Calculated properties

According to r²SCAN, the (101) surface of triclinic copper tungstate (outermost layer O, subsurface O) has an outer atoms move out from slab middle (O) of 0.01 Å.

At the r²SCAN level, the (100) surface of Sr3AlHO4 in I4/mcm (ending in Sr over 2 O) (remark: The ionisation energy lies outside the usual range, so it may be wrong; The electron affinity lies outside the usual range, so it may be wrong) shows a tensile surface stress averaged over directions of 0.6 N/m.